Computed values

r2SCAN+D3(BJ) run on LiVF₆ (C2/m, monoclinic), under uniaxial strain of -1.2% in the [001] direction finished: volume = 12.2 Å³ per atom
BEEF-vdW run on Ta₂VMo (Fm-3m, cubic) finished: volume = 16.5 Å³ per atom
DFT-r2SCAN run on Sc₄TiO₈ (C2/m, monoclinic), biaxially strained by +0.75% in the (010) plane (remark: without LO-TO splitting) finished: highest zone-center phonon = 708 cm⁻¹
DFT-PBEsol run on Zr4NiSi (I422) finished: density of states within about 0.2 eV of the Fermi level = 1.115 states/eV per atom, shear modulus (Hill average) = 24.70 GPa, Young's modulus (Hill average) = 69.44 GPa, elastic constant C11 = 184.9 GPa, elastic constant C12 = 92.66 GPa, elastic constant C13 = 121.7 GPa
r2SCAN+rVV10+SOC run on Be3MgSeTe3 (R3m), -2.4% uniaxial strain along [0001] finished: energy relative to the unstrained cell = 5.004 meV/atom, uniaxial stress, positive in tension = -2.841 GPa
DFT (LDA) run on Cs3RbLi2P2 (Pm) finished: volume = 31.3 Å³ per atom
DFT-r2SCAN run on RhAsSe (P2₁3, cubic), biaxially strained by -1.5% in the (111) plane finished: lattice constant a = 5.932 Å, density = 8.173 g/cm³, mean distance to the nearest neighbour = 2.426 Å, shortest distance from Se to its first shell of neighbours = 2.417 Å, longest distance from Se to its first shell of neighbours = 2.516 Å, strain normal to the (111) plane = 1.136 %; vs experiment: unstrained RhAsSe (pyrite type, Pa-3): density = 8.16 g/cm³ (298 K, X-ray density)
evGW@r2SCAN run on YBiO₂I₂ (P4mm, tetragonal), biaxially strained by +2% in the (001) plane finished: theoretical smallest direct gap = 3.747 eV
DFT-r2SCAN run on CsCuSe (Cmcm, orthorhombic), under uniaxial strain of -1.2% in the [100] direction finished: longest distance from Se to its first shell of neighbours = 2.268 Å, mean transverse strain = 0.311 %
DFT (LDA) run on Pt₅AlP (P4/mmm, tetragonal) (remark: doubtful: it includes the strain energy of another functional's geometry) finished: formation energy = -0.63 eV per atom
PBE0 run on SnPb₂O₄ (P1, triclinic), biaxially strained by +3% in the (001) plane finished: theoretical smallest direct gap = 3.513 eV
MACE-MPA-0 (machine-learned potential) run on zinc blende SiGe, under uniaxial strain of -0.5% in the [110] direction finished: energy relative to the unstrained cell = 0.193 meV/atom, uniaxial stress, positive in tension = -0.571 GPa